{"formula": "tetragonal Ag16 Be8 Si7 Sn1 Te32", "sg": "I-4, #82", "xc": "HSEsol", "calculated energy gap including spin-orbit interaction [eV]": 1.35, "crystallographic density D_x [g cm⁻³]": 5.88, "decomposition energy ΔE_d (compound minus competing phases) [meV per atom]": -1}
{"formula": "hexagonal Lu3 Tl1", "sg": "P6_3/mmc, #194", "case": "(0001) face", "xc": "r²SCAN", "remark": "on (0001), next to Lu", "r2SCAN E_act for H2_ads dissociation [eV]": 0.11, "DFT-r2SCAN transition-state energy for bond cleavage in H2 [eV]": -0.05, "H2 dissociated-state energy with the fragments next to each other (r2SCAN meta-GGA) [eV]": -1.55}
{"formula": "orthorhombic Ca1 Cu2 Sr1", "sg": "Pmma, #51", "xc": "r²SCAN", "shear modulus μ [GPa]": 17, "Young modulus [GPa]": 44}
{"formula": "triclinic Ag8 As8 In1 O32 Sr7", "sg": "P1, #1", "xc": "HSE06", "magnetic moment [Bohr magnetons per atom]": 0.0}